DFT results

Formula & System & Theory & Number of vacant As sites left & Number of vacant Ga sites left & Number of vacant In sites left & Number of atoms left out of place (interstitial, shifted or on another element's site) & Number of atoms that took a like atom's site & Final distance of the struck atom from its site [Å] \\
\hline
ordered In$_{0.5}$Ga$_{0.5}$As & lattice In atom given an initial recoil energy, CuAu-ordered zinc-blende lattice, recoiling atom coordinated by 4 As, 144-atom supercell at 0 K, launched roughly 3° away from [001] (50° from the nearest bonded neighbour), 2.0 Å impact parameter on the As atom 1.7 Å ahead, one trajectory, recoil energy 18.8 eV & r2SCAN molecular dynamics & 0.00 & 0.00 & 1 & 1 & 1 & 5.7 \\